With r2SCAN, we obtain for Y3RuAg2 (space group P4/mmm) a wavelength at the reflectance minimum of 390 nm and a reflectance at the local minimum of the reflection spectrum of 34 %.
With r2SCAN, we obtain for RhY6Se3S2 (space group C2/m) a nearest-neighbour Y–Rh distance of 2.72 Å, a nearest-neighbour Y–S distance of 2.75 Å and a nearest-neighbour Y–Se distance of 2.89 Å.
With r2SCAN, we obtain for the W-Mo-Cr compound W7Mo4Cr (space group P1) a net magnetic moment μ of 0.00 μB per atom.
With r2SCAN, we obtain for the Cu-Zn-Al compound Cu5ZnAl2 (space group P4/mmm) a CIE 1976 lightness of 69, a CIELAB a* of 13, a color parameter b* of -13 and a chroma (C*_ab) of 18.
With r2SCAN, we obtain for the La-Y-Ag compound LaYAg3 (space group Cmcm) a 5d orbital population per La atom (occupied states) of 2.3, an occupied La 5d band center relative to the Fermi level of -1.99 eV, a 4f orbital population per La atom (occupied states) of 0.1, an occupied La 4f band center relative to the Fermi level of -1.77 eV, a 4d orbital population per Y atom (occupied states) of 2.0 and an occupied Y 4d band center relative to the Fermi level of -1.70 eV.
With r2SCAN, we obtain for the Ti-Zn-Al compound Ti2ZnAl (space group P4/mmm) a bulk modulus of 113 GPa.
With r2SCAN, we obtain for NbTlB2O6 (space group Pna21) an elastic modulus c11 of 77.5 GPa, an elastic modulus c12 of 0.8 GPa, an elastic modulus c13 of 23.2 GPa, an elastic modulus c22 of 103 GPa, an elastic modulus c23 of 23.0 GPa and an elastic modulus c33 of 69.6 GPa.
With r2SCAN, we obtain for francium zinc fluoride (Fr2ZnF4) (space group I4/mmm) a ⟨V_Bader⟩(Fr) of 36.9 Å3, a ⟨V_Bader⟩(Zn) of 9.0 Å3 and a ⟨V_Bader⟩(F) of 14.3 Å3.